crystal, space group, system, theory, result
CoW3B3, "Cmcm, No. 63", -, r²SCAN+SOC, density of states within about 0.4 eV of the Fermi level 0.397 states/eV per atom
InNi4Zr, "F-43m, No. 216", "Co_{Ni}, 1 of 16 replaced", DFT (LDA), density of states within about 0.4 eV of the Fermi level 0.862 states/eV per atom
AuRhMg2, "P4/mmm, No. 123", "Cu_{Au}, 1 of 8 replaced", vdW-DF2, density of states within about 0.4 eV of the Fermi level 0.308 states/eV per atom
Ga4Ti2Ca, "I4/mmm, No. 139", -, DFT (r2SCAN), density of states within about 0.4 eV of the Fermi level 0.709 states/eV per atom
Au23CuSi4, "I4/mmm, No. 139", -, DFT (LDA), density of states within about 0.4 eV of the Fermi level 0.293 states/eV per atom
PdCoLaSb2, "Cmme, No. 67", "Ni_{Co}, 1 of 6 replaced", hybrid DFT (HSE06), density of states within about 0.4 eV of the Fermi level 0.319 states/eV per atom
AlCoSi, "F-43m, No. 216", "Co_{Al} (q = 0), 24-atom supercell", hybrid DFT (HSE06), density of states within about 0.4 eV of the Fermi level 0.371 states/eV per atom
1T-NbS2, "P-3m1, No. 164", -, rVV10, density of states within about 0.4 eV of the Fermi level 0.557 states/eV per atom
Cu3Au-type Pt3Cr, -, "Zn_{Pt}, 1 of 24 replaced", DFT (r2SCAN), density of states within about 0.4 eV of the Fermi level 0.996 states/eV per atom; spin polarisation near the Fermi level 53.16 %; net spin moment of the cell 23.52 μB; largest spin moment on one atom 3.214 μB
Pd3C, "P6322, No. 182", -, DFT (LDA), density of states within about 0.4 eV of the Fermi level 0.443 states/eV per atom
CoTeBr, "Pmmn, No. 59", "Te_{Co} (q = 0), 24-atom supercell", r²SCAN+rVV10, density of states within about 0.4 eV of the Fermi level 0.350 states/eV per atom; spin polarisation near the Fermi level -4.03 %; net spin moment of the cell 1.475 μB; largest spin moment on one atom 0.487 μB
CoPdO2 delafossite, -, "Rh_{Pd}, 1 of 7 replaced", hybrid DFT (HSE06), density of states within about 0.4 eV of the Fermi level 0.084 states/eV per atom